Calculated properties

Task: estimate the strained cells' stresses (r2SCAN) result for Ba3Al2Bi4 (C2/c) (temperature: 900, bands: hse06, carriers: holes, doping: 19).
Answer: longitudinal modulus, as AMSET was given it 48 GPa